{"compound": "Ba4RhP", "space_group": "C2/m", "system": "+1.6% biaxial strain in the (001) plane", "method": "r2SCAN", "longest distance from P to its first shell of neighbours [Å]": 3.166, "strain normal to the (001) plane [%]": -1.177}
{"compound": "Zn2PN3", "space_group": "Cmc21, No. 36", "system": "+2.4% uniaxial strain along [100]", "method": "HSE06", "longest distance from P to its first shell of neighbours [Å]": 1.711, "mean transverse strain [%]": -0.599}
{"compound": "BaSi7P10", "space_group": "P1, No. 1", "system": "-0.8% biaxial strain in the (001) plane", "method": "HSE06", "longest distance from P to its first shell of neighbours [Å]": 2.297, "strain normal to the (001) plane [%]": 0.390}
{"compound": "Ga4Al2N5P", "space_group": "Cm, No. 8", "system": "at 6 GPa", "method": "r2SCAN", "longest distance from P to its first shell of neighbours [Å]": 2.208, "change in volume [%]": -3.267}
{"compound": "Al6PSb5", "space_group": "Pmmm", "method": "r2SCAN", "longest distance from P to its first shell of neighbours [Å]": 2.611}
{"compound": "In5AlP3Sb3", "space_group": "Amm2, No. 38", "system": "+2.4% uniaxial strain along [010]", "method": "r2SCAN", "longest distance from P to its first shell of neighbours [Å]": 2.965, "mean transverse strain [%]": -0.506}
{"compound": "BaHfAsPO8", "space_group": "Cm", "system": "+0.8% biaxial strain in the (100) plane", "method": "HSE06", "longest distance from P to its first shell of neighbours [Å]": 1.550, "strain normal to the (100) plane [%]": -0.646}
{"compound": "In3Ga2P2As3", "space_group": "Imm2, No. 44", "system": "-1.2% biaxial strain in the (010) plane", "method": "HSE06", "longest distance from P to its first shell of neighbours [Å]": 2.549, "strain normal to the (010) plane [%]": 0.938}
{"compound": "B5Al3PSb7", "space_group": "Pmm2, No. 25", "method": "r2SCAN", "longest distance from P to its first shell of neighbours [Å]": 2.034}
{"compound": "Ga2AlPAs2", "space_group": "Imm2, No. 44", "system": "-2% biaxial strain in the (010) plane", "method": "PBEsol", "longest distance from P to its first shell of neighbours [Å]": 2.374, "strain normal to the (010) plane [%]": 1.273}
{"compound": "TiSb3P", "space_group": "Pm, No. 6", "system": "+3% uniaxial strain along [010]", "method": "r2SCAN", "longest distance from P to its first shell of neighbours [Å]": 2.758, "mean transverse strain [%]": -1.144}
{"compound": "Ga5PAs4", "space_group": "Imm2, No. 44", "system": "+3% biaxial strain in the (001) plane", "method": "r2SCAN", "longest distance from P to its first shell of neighbours [Å]": 2.425, "strain normal to the (001) plane [%]": -2.627}